Calculated properties

Within ωB97X-D3(BJ), gaseous RuCl(NH2)⁺ (quartet, cation of: amidochlororuthenium) is found to have a Hirshfeld charge on the Ru atom of 0.85 e, a Hirshfeld charge on the Cl atom of 0.00 e, a Hirshfeld charge on the amido ligand of 0.14 e, a Hirshfeld spin population on the Ru atom of 2.49, a Hirshfeld spin population on the Cl atom of 0.33 and a Hirshfeld spin population on the amido ligand of 0.18.

gaseous Ru(MeCp)2⁺ (doublet, cation of: bis(methylcyclopentadienyl)ruthenium) was studied in ωB97X-D3(BJ), where its Hirshfeld charge on the Ru atom equals 0.49 e, its Hirshfeld charge on each methylcyclopentadienyl ligand equals 0.26 e, its Hirshfeld spin population on the Ru atom equals 0.91 and its Hirshfeld spin population on each methylcyclopentadienyl ligand equals 0.04.

Within ωB97X-D3(BJ), gaseous RuI2(CO)2⁺ (doublet, cation of: dicarbonyldiiodoruthenium) is found to have a Hirshfeld charge on the Ru atom of 0.43 e, a Hirshfeld charge on each I atom of 0.16 e, a Hirshfeld charge on each carbonyl ligand of 0.13 e, a Hirshfeld spin population on the Ru atom of 0.22, a Hirshfeld spin population on each I atom of 0.40 and a Hirshfeld spin population on each carbonyl ligand of -0.01.

gaseous RuF6 (name: ruthenium hexafluoride) was studied in ωB97X-D3(BJ), where its Hirshfeld charge on the Ru atom equals 1.05 e, its least positive Hirshfeld charge on one F atom equals -0.21 e, its most positive Hirshfeld charge on one F atom equals -0.16 e, its Hirshfeld spin population on the Ru atom equals 1.36, its lowest Hirshfeld spin population on one F atom equals 0.06 and its highest Hirshfeld spin population on one F atom equals 0.20.

Within ωB97X-D3(BJ), gaseous RuF3(OH) (name: trifluoro(hydroxo)ruthenium) (remark: a ground state's spin is unsure) is found to have a Hirshfeld charge on the Ru atom of 0.94 e, a least positive Hirshfeld charge on one F atom of -0.28 e, a most positive Hirshfeld charge on one F atom of -0.25 e, a Hirshfeld charge on the hydroxo ligand of -0.13 e, a Hirshfeld spin population on the Ru atom of 3.05 and a lowest Hirshfeld spin population on one F atom of 0.20.

Within ωB97X-D3(BJ), gaseous Ru(MeCp)(NH2)⁻ (doublet, anion of: amido(methylcyclopentadienyl)ruthenium) is found to have a Hirshfeld charge on the Ru atom of 0.05 e, a Hirshfeld charge on the methylcyclopentadienyl ligand of -0.68 e, a Hirshfeld charge on the amido ligand of -0.37 e, a Hirshfeld spin population on the Ru atom of 0.82, a Hirshfeld spin population on the methylcyclopentadienyl ligand of 0.14 and a Hirshfeld spin population on the amido ligand of 0.05.

gaseous RuH(PF3)4⁺ (singlet, cation of: hydridotetrakis(trifluorophosphine)ruthenium) was studied in ωB97X-D3(BJ), where its Hirshfeld charge on the Ru atom equals 0.11 e, its Hirshfeld charge on the H atom equals -0.02 e, its least positive Hirshfeld charge on one trifluorophosphine ligand equals 0.22 e and its most positive Hirshfeld charge on one trifluorophosphine ligand equals 0.23 e.

Within ωB97X-D3(BJ), gaseous RuI(CO)2⁺ (singlet, cation of: dicarbonyliodoruthenium) is found to have a Hirshfeld charge on the Ru atom of 0.59 e, a Hirshfeld charge on the I atom of 0.12 e and a Hirshfeld charge on each carbonyl ligand of 0.14 e.